Calculated properties

CoB4O7 (space group Cmcm), (110) surface, ending in BO over 3 O, from the bulk band edges | r2SCAN+U | ionization energy 7.06 eV
Ba5Nb4O15 (space group P-3m1), (01-11) surface, ending in O over Ba, from the bulk band edges | r²SCAN | ionization energy 3.82 eV